{"formula": "Nb6NiRu", "sg": "I4/mmm", "xc": "r2SCAN meta-GGA", "average Bader charge of Nb [e]": 0.36, "average Bader charge of Ni [e]": -0.80, "average Bader charge of Ru [e]": -1.37}
{"formula": "NaGeWO₅", "sg": "C2/c", "xc": "r2SCAN+U", "average Bader charge of Na [e]": 0.90, "average Bader charge of Ge [e]": 2.48, "average Bader charge of W [e]": 2.97, "average Bader charge of O [e]": -1.27}
{"formula": "K₂SrCdBi₂", "sg": "Pmc2₁", "xc": "r2SCAN+rVV10", "average Bader charge of K [e]": 0.72, "average Bader charge of Sr [e]": 1.39, "average Bader charge of Cd [e]": 0.05, "average Bader charge of Bi [e]": -1.44}
{"formula": "Hf4GeP7", "sg": "Pm", "xc": "r2SCAN meta-GGA", "average Bader charge of Hf [e]": 1.82, "average Bader charge of Ge [e]": -0.21, "average Bader charge of P [e]": -1.01}